Computed values

gaseous Zr(MeCp)(OMe), name: methoxo(methylcyclopentadienyl)zirconium by B2GP-PLYP-D3(BJ)//ωB97X-D3(BJ) (remark: not checked against measurements) => vertical ionisation energy (VIE) 5.63 eV, adiabatic ionization potential 5.59 eV, vertical electron affinity 0.11 eV
gaseous ZrCpCl, name: chloro(cyclopentadienyl)zirconium by PBE0-D3(BJ)//ωB97X-D3(BJ) (remark: not checked against measurements) => vertical ionisation energy (VIE) 6.35 eV, adiabatic ionization potential 6.31 eV, vertical electron affinity 0.77 eV
gaseous SiH2(NH2), name: amidodihydridosilicon by PBE0-D3(BJ)//ωB97X-D3(BJ) (remark: not checked against measurements) => vertical ionisation energy (VIE) 7.67 eV, adiabatic ionization potential 6.79 eV, vertical electron affinity 0.14 eV, EA_ad 0.86 eV, E(neutral) − E(anion) at the anion's equilibrium geometry 1.58 eV
gaseous SiH3(OAc), name: (acetato)silane by ωB97M-V//ωB97X-D3(BJ) (remark: not checked against measurements) => vertical ionisation energy (VIE) 10.67 eV, IP_ad (cation is a complex of weakly interacting fragments) 9.86 eV
gaseous YCp, name: (cyclopentadienyl)yttrium by CCSD(T)//ωB97X-D3(BJ) (remark: not checked against measurements; a ground state's spin is unsure) => vertical ionisation energy (VIE) 5.74 eV, adiabatic ionization potential 5.69 eV, vertical electron affinity 0.32 eV, EA_ad 0.40 eV
gaseous SnMe2Br2, name: dibromodimethyltin by ωB97M-V//ωB97X-D3(BJ) (remark: not checked against measurements) => vertical ionisation energy (VIE) 10.06 eV, adiabatic ionization potential 9.41 eV, EA_ad 1.33 eV, E(neutral) − E(anion) at the anion's equilibrium geometry 2.86 eV
gaseous Mo(iPr)F5, name: pentafluoro(isopropyl)molybdenum by B2GP-PLYP-D3(BJ)//ωB97X-D3(BJ) (remark: not checked against measurements) => vertical ionisation energy (VIE) 10.57 eV, vertical electron affinity 2.74 eV, EA_ad 3.33 eV, E(neutral) − E(anion) at the anion's equilibrium geometry 3.82 eV
gaseous GaMe(NHMe), name: methyl(methylamido)gallium by B2GP-PLYP-D3(BJ)//ωB97X-D3(BJ) (remark: not checked against measurements) => vertical ionisation energy (VIE) 7.30 eV, adiabatic ionization potential 6.12 eV, vertical electron affinity 0.67 eV, EA_ad 1.15 eV, E(neutral) − E(anion) at the anion's equilibrium geometry 1.46 eV
gaseous As2H4, name: diarsane by B2GP-PLYP-D3(BJ)//ωB97X-D3(BJ) => vertical ionisation energy (VIE) 8.98 eV, adiabatic ionization potential 8.67 eV
gaseous TiF3(NH2), name: amidotrifluorotitanium by r2SCAN-D4//ωB97X-D3(BJ) (remark: not checked against measurements) => vertical ionisation energy (VIE) 10.65 eV, adiabatic ionization potential 9.96 eV, vertical electron affinity 0.27 eV, EA_ad 0.70 eV, E(neutral) − E(anion) at the anion's equilibrium geometry 1.37 eV
gaseous GeH(GeH3), name: (germyl)hydridogermanium by CCSD(T)//ωB97X-D3(BJ) => vertical ionisation energy (VIE) 8.82 eV
gaseous ZnCl(O2CH), name: chloro(formato)zinc by r2SCAN-D4//ωB97X-D3(BJ) (remark: not checked against measurements) => vertical ionisation energy (VIE) 10.57 eV, first adiabatic ionization energy (cation relaxes to a rearranged structure) 10.64 eV, EA_ad 1.09 eV, E(neutral) − E(anion) at the anion's equilibrium geometry 2.35 eV
gaseous BMe2(OMe), name: methoxydimethylborane by r2SCAN-D4//ωB97X-D3(BJ) (remark: not checked against measurements) => vertical ionisation energy (VIE) 9.92 eV, adiabatic ionization potential 9.23 eV
gaseous Si(O)HMe, name: hydrido(methyl)oxosilicon by ωB97M-V//ωB97X-D3(BJ) (remark: not checked against measurements) => vertical ionisation energy (VIE) 10.25 eV, EA_ad 0.44 eV, E(neutral) − E(anion) at the anion's equilibrium geometry 1.32 eV
gaseous Zn(OH)2, name: dihydroxozinc by B2GP-PLYP-D3(BJ)//ωB97X-D3(BJ) (remark: not checked against measurements) => vertical ionisation energy (VIE) 11.27 eV, adiabatic ionization potential 10.94 eV, EA_ad 0.20 eV, E(neutral) − E(anion) at the anion's equilibrium geometry 1.36 eV
gaseous RhCp(OH2), name: aqua(cyclopentadienyl)rhodium by r2SCAN-D4//ωB97X-D3(BJ) (remark: not checked against measurements) => vertical ionisation energy (VIE) 6.13 eV, adiabatic ionization potential 5.81 eV, vertical electron affinity 0.26 eV, AEA (anion consists of loosely bound fragments) 0.53 eV, anion VDE (anion is a weakly bound complex of fragments) 1.16 eV
gaseous TiCl(NMe2)2, name: chlorobis(dimethylamido)titanium by ωB97M-V//ωB97X-D3(BJ) (remark: not checked against measurements) => vertical ionisation energy (VIE) 6.86 eV, adiabatic ionization potential 6.67 eV
gaseous Hf(NMe2), name: (dimethylamido)hafnium by ωB97M-V//ωB97X-D3(BJ) (remark: not checked against measurements) => vertical ionisation energy (VIE) 6.02 eV, adiabatic ionization potential 5.90 eV
gaseous SbClBr2, name: dibromochloroantimony by r2SCAN-D4//ωB97X-D3(BJ) (remark: not checked against measurements) => vertical ionisation energy (VIE) 9.88 eV, adiabatic ionization potential 9.80 eV, vertical electron affinity 0.65 eV, EA_ad 2.07 eV, E(neutral) − E(anion) at the anion's equilibrium geometry 3.51 eV
gaseous GaH2(OiPr), name: dihydrido(isopropoxo)gallium by r2SCAN-D4//ωB97X-D3(BJ) (remark: not checked against measurements) => vertical ionisation energy (VIE) 9.65 eV, adiabatic ionization potential 8.87 eV, EA_ad 0.41 eV, E(neutral) − E(anion) at the anion's equilibrium geometry 1.24 eV
gaseous GeCl2(OH2), name: aquadichlorogermanium by PBE0-D3(BJ)//ωB97X-D3(BJ) (remark: not checked against measurements) => vertical ionisation energy (VIE) 9.77 eV, adiabatic ionization potential 9.02 eV, AEA (anion consists of loosely bound fragments) 1.39 eV, anion VDE (anion is a weakly bound complex of fragments) 2.10 eV
gaseous As(tBu)Cl2, name: (tert-butyl)dichloroarsine by CCSD(T)//ωB97X-D3(BJ) => vertical ionisation energy (VIE) 9.40 eV
gaseous OsO3F2, name: difluorotrioxoosmium by r2SCAN-D4//ωB97X-D3(BJ) (remark: not checked against measurements; the double hybrid and the other functionals disagree) => vertical ionisation energy (VIE) 13.20 eV, adiabatic ionization potential 11.95 eV, E(neutral) − E(anion) at the anion's equilibrium geometry 3.92 eV
gaseous ZnMeI, name: iodo(methyl)zinc by ωB97M-V//ωB97X-D3(BJ) => vertical ionisation energy (VIE) 9.42 eV
gaseous Zn(OiPr)2, name: diisopropoxozinc by PBE0-D3(BJ)//ωB97X-D3(BJ) (remark: not checked against measurements) => vertical ionisation energy (VIE) 9.06 eV, adiabatic ionization potential 8.77 eV, EA_ad 0.45 eV, E(neutral) − E(anion) at the anion's equilibrium geometry 1.77 eV
gaseous Mo(NtBu)2(NH2), name: amidobis(tert-butylimido)molybdenum by ωB97M-V//ωB97X-D3(BJ) (remark: not checked against measurements) => vertical ionisation energy (VIE) 7.14 eV, adiabatic ionization potential 6.72 eV, vertical electron affinity 0.98 eV, EA_ad 1.23 eV, E(neutral) − E(anion) at the anion's equilibrium geometry 1.22 eV
gaseous As4, name: tetraarsenic by PBE0-D3(BJ)//ωB97X-D3(BJ) => vertical ionisation energy (VIE) 8.82 eV, adiabatic ionization potential 8.35 eV
gaseous SnCl3(OtBu), name: (tert-butoxo)trichlorotin by r2SCAN-D4//ωB97X-D3(BJ) (remark: not checked against measurements) => vertical ionisation energy (VIE) 9.90 eV, vertical electron affinity 0.91 eV, EA_ad 2.26 eV, E(neutral) − E(anion) at the anion's equilibrium geometry 3.37 eV
gaseous VMe, name: methylvanadium by r2SCAN-D4//ωB97X-D3(BJ) (remark: not checked against measurements) => vertical ionisation energy (VIE) 7.03 eV, vertical electron affinity 0.45 eV, EA_ad 0.46 eV, E(neutral) − E(anion) at the anion's equilibrium geometry 0.47 eV
gaseous Ti(OMe)3(SMe), name: (methanethiolato)trimethoxotitanium by ωB97M-V//ωB97X-D3(BJ) (remark: not checked against measurements) => vertical ionisation energy (VIE) 8.32 eV, adiabatic ionization potential 7.78 eV, EA_ad 1.05 eV, E(neutral) − E(anion) at the anion's equilibrium geometry 1.71 eV
gaseous GaMe2, name: dimethylgallium by ωB97M-V//ωB97X-D3(BJ) (remark: not checked against measurements) => vertical ionisation energy (VIE) 6.99 eV, adiabatic ionization potential 5.89 eV, vertical electron affinity 0.55 eV, EA_ad 0.98 eV, E(neutral) − E(anion) at the anion's equilibrium geometry 1.26 eV
gaseous TaO(NH2)2, name: diamidooxotantalum by B2GP-PLYP-D3(BJ)//ωB97X-D3(BJ) (remark: not checked against measurements) => vertical ionisation energy (VIE) 7.48 eV, adiabatic ionization potential 7.00 eV, vertical electron affinity 0.74 eV, EA_ad 0.82 eV, E(neutral) − E(anion) at the anion's equilibrium geometry 0.83 eV